Task: estimate the HSE06+rVV10 on r2SCAN+rVV10 geometries result for one Pb atom on free-standing graphene with a Stone-Wales defect (remark: not checked against measurements).
Answer: cross-layer diffusion barrier starting at the landing site 8.56 eV